We ran r²SCAN+SOC on Cu substituting for Au (next to 8 Au and 4 Mo) in MoNiAu2 (P4mm) (1 in 16) (remark: doubtful: the cells may differ in a second way, such as a distortion that only some of them made, so their differences needn't come from the stated change) and found that its electronic density of states near the Fermi level (within about 0.4 eV) is 0.616 states/eV per atom. We ran r²SCAN+SOC on Sb substituting for Pt (site 1 of 2) in Pt3Al (I4/mcm) (1 in 24) and found that its electronic density of states near the Fermi level (within about 0.4 eV) is 0.378 states/eV per atom. When a neutral Ga vacancy (V_Ga) (12-fold site) in Ga5CoEr (P4/mmm) (28-atom cell) is calculated with HSE03, the electronic density of states near the Fermi level (within about 0.4 eV) is 0.299 states/eV per atom, the spin polarization around the Fermi energy is -9.91 %, the M_tot per cell is 12.72 μ_B and the highest spin magnetic moment among all atomic sites is 3.029 μ_B. When Sb substituting for As in Rh2Ni2AsP (P4mm) (1 in 4) is calculated with PBEsol, the electronic density of states near the Fermi level (within about 0.4 eV) is 0.241 states/eV per atom. When a neutral Cr vacancy (Vac_Cr) (next to 8 Cr) in Cr5V (Cmmm) (24-atom cell) is calculated with LDA (VWN), the electronic density of states near the Fermi level (within about 0.4 eV) is 0.817 states/eV per atom. When Al3AuCa3Ge2 (P31m) is calculated with mBEEF, the electronic density of states near the Fermi level (within about 0.4 eV) is 0.178 states/eV per atom. When AuAg3Ta8 (P1) is calculated with HSE06, the electronic density of states near the Fermi level (within about 0.4 eV) is 0.633 states/eV per atom. When a neutral Ge-on-Ag antisite in CaAg2Ge2 (I4/mmm) (25-atom cell) is calculated with r²SCAN, the electronic density of states near the Fermi level (within about 0.4 eV) is 0.255 states/eV per atom. When a (001)-oriented BiZr surface (P2_13) (11.5 Å film) is calculated with r²SCAN, the electronic density of states near the Fermi level (within about 0.4 eV) is 0.598 states/eV per atom. We ran SOGGA on a neutral Te vacancy (V_Te) in Y3GeTe2 (Immm) (30-atom cell) and found that its electronic density of states near the Fermi level (within about 0.4 eV) is 0.384 states/eV per atom. When neutral antisite Pt on the Se sublattice (Pt_Se) in PtLa2Se (P6_3/mmc) (32-atom cell) is calculated with HSE06, the electronic density of states near the Fermi level (within about 0.4 eV) is 0.511 states/eV per atom. When neutral antisite Ca on the Pd sublattice (Ca_Pd) (5-fold site) in AgPd3Ca2Sb4 (P-4m2) (30-atom cell) is calculated with LDA, the electronic density of states near the Fermi level (within about 0.4 eV) is 0.417 states/eV per atom. We ran r²SCAN on neutral antisite Fe on the Sc sublattice (Fe_Sc) in IrFe3Sc2 (R-3m) (24-atom cell) and found that its electronic density of states near the Fermi level (within about 0.4 eV) is 0.493 states/eV per atom, its spin polarization around the Fermi energy is -20.82 %, its M_tot per cell is 31.23 μ_B and its highest spin magnetic moment among all atomic sites is 3.226 μ_B. When Na substituting for Nb in NbW2 (Fd-3m) (1 in 8) is calculated with r²SCAN, the electronic density of states near the Fermi level (within about 0.4 eV) is 0.634 states/eV per atom. When neutral antisite Ta on the Fe sublattice (Ta_Fe) in FeVTa6 (I4/mmm) (32-atom cell) is calculated with PBEsol, the electronic density of states near the Fermi level (within about 0.4 eV) is 1.099 states/eV per atom. We ran HSE06 on Br substituting for Se in Y2TeSe (R3m) (1 in 7) (remark: doubtful) and found that its electronic density of states near the Fermi level (within about 0.4 eV) is 0.368 states/eV per atom. We ran PBEsol on Ga2AuSe4 (P-42m) and found that its electronic density of states near the Fermi level (within about 0.4 eV) is 0.430 states/eV per atom. When ZnAg4Ba (P-6m2) is calculated with HSE06, the electronic density of states near the Fermi level (within about 0.4 eV) is 0.328 states/eV per atom. We ran r²SCAN-L on a substitutional P impurity at the S site (P_S) (site 2 of 3) in SnTaS3Se (P3m1) (1 in 12) and found that its electronic density of states near the Fermi level (within about 0.4 eV) is 0.390 states/eV per atom. We ran r²SCAN+SOC on a substitutional W impurity at the Nb site (W_Nb) in CuNb2C (P6_3/mmc) (1 in 16) and found that its electronic density of states near the Fermi level (within about 0.4 eV) is 0.602 states/eV per atom. We ran PBEsol on W3Mo2Ge2Si8 (C2/m) and found that its electronic density of states near the Fermi level (within about 0.4 eV) is 0.150 states/eV per atom. We ran PBEsol on a neutral Ba vacancy in Ba2PdZn3Ga4 (P-4m2) (30-atom cell) and found that its electronic density of states near the Fermi level (within about 0.4 eV) is 0.469 states/eV per atom. When a substitutional As impurity at the P site (As_P) (6-fold site) in Mo2P3 (P-6m2) (1 in 21) is calculated with r²SCAN+D3(BJ), the electronic density of states near the Fermi level (within about 0.4 eV) is 0.201 states/eV per atom. When neutral antisite Cu on the Ni sublattice (Cu_Ni) in Cu2NiSi (I-4m2) (32-atom cell) is calculated with r²SCAN, the electronic density of states near the Fermi level (within about 0.4 eV) is 0.380 states/eV per atom.